{"formula": "Ga2Al2N3P", "sg": "Cmm2", "case": "neutral Al-on-Ga antisite, 32-atom cell, from the pure elements", "xc": "r²SCAN+D3(BJ)", "remark": "doubtful: it includes the strain energy of another functional's geometry", "defect formation energy [eV]": -1.35}
{"formula": "rubidium niobium iodide Rb2NbI6", "sg": "#225", "xc": "vdW-DF3-opt1", "volume [Å³ per atom]": 39.0}
{"formula": "Sr-Rh-Sn compound SrRh2Sn2", "sg": "#67", "xc": "optB88-vdW", "density of states within about 0.4 eV of the Fermi level [states/eV per atom]": 0.608}
{"formula": "Y-Pt-In-Ga compound Y2Pt4InGa3", "sg": "#115", "case": "In_Pt^{0} (site 2 of 3), 30 atoms per supercell, pure elements as reference", "xc": "r²SCAN+SOC", "remark": "doubtful: it includes the strain energy of another functional's geometry", "defect formation energy [eV]": 1.69}
{"formula": "RuPtNiAl3", "sg": "P4mm", "xc": "PET-OMat-S (machine-learned potential)", "remark": "without LO-TO splitting", "top optical phonon [cm⁻¹]": 398}
{"formula": "palladium nickel fluoride PdNiF6", "sg": "#148", "case": "(11-20) surface, 4.9 Å thin film", "xc": "r²SCAN+rVV10", "net moment [μB per atom]": 0.25}
{"formula": "calcium molybdenum sulfide CaMo6S8", "sg": "#148", "xc": "DFT (LDA)", "density of states within about 0.4 eV of the Fermi level [states/eV per atom]": 0.543}
{"formula": "Pb7S3Se4", "sg": "#12", "xc": "hybrid DFT (HSE06)", "energy of formation [eV per atom]": -0.59}